self-trapped holes (peroxide, charge state +2) in amorphous In-Ga-O (In:Ga = 1:2), within a few Å of an O site at E_V, initially d(O–Ga) = 1.87 Å and d(O–In) = 2.02, 2.05 Å by HSE06 (remark: a learned potential made the glass; not checked against measurements, and a related check on crystals missed; a single hole may be bound too weakly; one site in one model) → effective correlation energy U_eff -1.15 eV
reaction SiCl3I(g) → SiCl2I(g) + Cl(g) by r2SCAN-D4//ωB97X-D3(BJ) (remark: not checked against measurements) → bond strength (BDE, 0 K) 4.40 eV
anatase-phase TiO2 in which tin replaces 1 of the titanium atoms in 8 formula units, (101) film at -2% biaxial strain, space group Cm, the ideal anatase cell's axes by PBEsol (remark: the same calculation in r2SCAN+rVV10 missed its lab check; r2SCAN+rVV10 missed a lab check of how strain shifts anatase's soft mode) → a-axis soft-mode frequency 101 cm-1, frequency of the soft mode polarized along b 148 cm-1, soft-mode frequency (E ∥ c) 301 cm-1, relative weight of the soft mode in the phonon part of the permittivity (E ∥ a) 0.14, soft-mode share of the b-axis lattice permittivity 0.12, c-axis soft-mode contribution normalized to the c-axis ionic dielectric constant 0.28
step N2H4* + F* → NH2NH* + HF* on Mo(110) with a preadsorbed F coverage of 7.1 nm⁻², in-plane cell area 1.12 nm² by rev-vdW-DF2 (remark: the layer rearranges into a higher form than its reference, and a lower one may exist) → r(N···H) of the scissile bond in the transition structure 1.53 Å, r(H···F) of the newly forming bond in the transition structure 1.03 Å, ν‡ (magnitude of the imaginary frequency, fixed slab) 79 cm-1, q_ads(TS), net Bader charge -0.49 e, ZPVE correction to the forward barrier height -0.10 eV
hcp Ru Σ7 (21-30)[0001] symmetric tilt GB with C at the boundary, interstitially segregated, 1.64 solute atoms per square nanometre by LAK + Landauer transport (remark: the same calculation in r2SCAN missed its lab check on pure metals' clean boundaries; may not be converged) → solute-induced increase in specific grain boundary resistance 0.068 fΩ m², RA product 0.647 fΩ m², average probability of electron reflection 48.8 %, Landauer–Büttiker conductance per unit area 0.7536 ×10¹⁵ S/m²
amorphous InZnO_x (In/Zn = 5/1), In atom (bonded to 6 O at 2.07 to 2.34 Å), quenched sample no. 1, free of defects by LAK on r2SCAN geometries (remark: such values missed their lab check, which had only other elements; a learned potential made the glass) → C_Q(¹¹⁵In) 233 MHz
β-Ga2O3 in C2/m, P on O's site, charge 0, spin 1/2, on the O site with 3 Ga at a mean 1.91 Å, about Cs symmetry, nucleus: Ga with 4 O at 1.84 to 1.87 Å, 3.06 Å from the atom with the most spin, mean of 2 alike by r2SCAN on HSE06 geometries (remark: this charge is never the stable one; the isotropic part lacks core polarization; in a test radical the isotropic part was over 25% off the all-electron value) → Fermi contact term for ⁶⁹Ga -29.9 MHz, ⁶⁹Ga anisotropic hyperfine parameter b (A∥ = a + 2b) 1.10 MHz
clean Si(111)-2×2 with adatoms, band of the symmetric Si-H stretch of SiH3 bonded to Si (2 modes per cell) at the reacting site after the step Si2H6(g) → SiH3* + SiH3* (at an adatom and the nearest rest atom (bare Si and bare Si)), 1.5 nm² cell by r2SCAN+rVV10 (remark: the product may have lower forms) → intensity-weighted average harmonic wavenumber 2197 cm-1, anharmonic frequency (Morse estimate) 2120 cm-1, harmonic frequency ω of the deuterated analog (D for H) 1562 cm-1
an O vacancy in amorphous In-Ga-Zn oxide (In:Ga:Zn = 1:3:6), 154-atom sample no. 6, Fermi level at the conduction band minimum, against ½O2 by HISS (remark: a learned potential made the glass; not checked against measurements; corrected for the glass's own relaxation) → sum of the lowest formation energy and the long-range migration barrier, charge +2 4.74 eV
single P atom adsorbed on clean InP(110) by transition-state theory on r2SCAN+rVV10 (remark: this method missed its lab check on barriers) → single-path hopping rate in the second most favourable direction at 25 °C 0.0019 s⁻¹, single-path hopping rate in the second most favourable direction at 100 °C 2.8 s⁻¹, single-path hopping rate in the second most favourable direction at 250 °C 11000 s⁻¹, single-path hopping rate in the second most favourable direction at 400 °C 1.1e+06 s⁻¹
the reaction Co(iPr-dad)2(g) + 2 SiH4(g) → CoSi2(s) + 2 CH3CN(g) + 6 C2H2(g) + 8 H2(g) + 2 NH3(g), iPr-dad: 1,4-diisopropyl-1,4-diazabutadiene by ωB97M-V with measured sublimation enthalpies and rev-vdW-DF2's formation energy of the solid (remark: this method missed its lab check) → ΔH(298 K) of reaction 13.72 eV
tetragonal P42/nmc Hf0.5Zr0.5O2 with Be substituting 9.38% of the cation sites and charge-compensating vacancies on 4.69% of the O sites, zero stress, one Zr15Hf14Be3O61 special quasirandom structure (SQS) by r2SCAN+rVV10 (remark: the tetragonal cell is distorted, and is tetragonal only on average) → Z*(Be), mean 2.00 e, Z*(Hf), mean 5.17 e, Z*(Zr), mean 5.30 e, Z*(O), mean -2.59 e
binding of C4H5NO4²⁻ to [In(H2O)6]³⁺ in water to give [In(C4H5NO4)(H2O)3]⁺ and 3 H2O, ligand, in any protonation state: L-aspartate by ωB97M-V/C-PCM//B3LYP-D4 with no outer waters (remark: the same calculation in ωB97M-V/SMD missed its lab check) → log10 of the association constant at 25 °C 42.8
bare Pt(111) surface, etch step HCl(g) → Cl (on 3 Pt) + H (on 1 Pt) (HCl breaking its H-Cl bond), surface area of 1.07 nm² per cell by RPBE//r2SCAN+rVV10 (remark: not checked against measurements; its electronic state is in doubt) → energy of adsorption before the reaction step (negative if bound) 0.19 eV, product energy with respect to the separated reactants -0.19 eV
amorphous Si3N4 with 4.3 NH2 and 4.3 NH per nm², reaction N-H* + Hf(NMe2)4 → N-Hf(NMe2)3* + HNMe2 (Hf(NMe2)4 = tetrakis(dimethylamido)hafnium) at a full inhibitor layer of acetic acid (bound by AcOH + NH2* → C2H3O2* + NH3; 4.3 per nm²), less one molecule per cell,, 1.16 nm² cell, gas at 10 Pa by transition-state theory on ωB97M-V//r2SCAN+rVV10 (remark: not checked against measurements; its edge-sharing tetrahedra may be unusually reactive; one patch of a glass that a learned potential made; the slab has a lower form; with estimated vibrations) → Arrhenius activation energy of the surface reaction starting from the adsorbed state at 250 °C 1.26 eV, log k (base 10, k in s⁻¹) for the surface reaction from the adsorbed state at 250 °C 1.0, log10 of the backward rate constant (s⁻¹) at 250 °C 2.4, log10 of the fraction of impinging molecules that react at 250 °C -9.3
the aqueous cleavage of the Si-Ge bond of Si(GeH3)(OH)2-GeH3 (a cluster model of SiGe) by F⁻ with NH4⁺, 3 further explicit waters, etchant at 1 mol/L, its parts already together, associative path by ωB97M-V/SMD//B3LYP-D4 (remark: this method missed its lab check) → complexation free energy at 25 °C (reactant complex minus separated reactants) 10.1 kJ/mol, first transition-state free energy referenced to the reactants at infinite separation (silicon–fluorine bond formation, 25 °C) 35.0 kJ/mol, Gibbs energy change from the separated reactants to the first intermediate (adduct) at 25 °C 18.3 kJ/mol, G(TS2) − G(separated reactants) for the Si–Ge bond-breaking step at 25 °C 30.9 kJ/mol, Gibbs free energy change at 25 °C from the separated reactants to the second intermediate, with the bond broken and a new group bonded to the central atom 11.1 kJ/mol, relative Gibbs energy of the third transition state (hydrogen transfer, 25 °C, separated reactants = 0) 19.3 kJ/mol